formula; system; method; remark; transition level above valence band of In0.5Ga0.5As (+2/+1) [eV]; transition level above valence band of In0.5Ga0.5As (+1/0) [eV]; transition level above valence band of In0.5Ga0.5As (+1/-1) [eV]
regular As-As bond with an added H atom near the Al2O3/As-terminated In0.5Ga0.5As(001) interface; in the In0.5Ga0.5As layer, 1.2 Å from its lower arsenic-terminated (001) boundary with Al2O3 (interface 2); r2SCAN; "one site in one model; one charge is only metastable; the passivant doesn't stay bonded at the defect; includes a wider rearrangement of the stack; the same calculation in HSE06 missed its lab check"; -1.67; 0.62; 0.36